DFT results

Within RPBE on rescaled r2SCAN geometries, one He atom captured by the Rh monovacancy in rhodium silicide (RhSi) (Pnma) (He with 6 Si and 4 Rh neighbors) (remark: not checked against measurements) is found to have a ZPE-uncorrected E_bind(He_i–vacancy) with attraction taken as positive of 2.15 eV and an Eb(He–vacancy) for interstitial He (positive = bound, incl. r²SCAN ZPE) of 2.18 eV.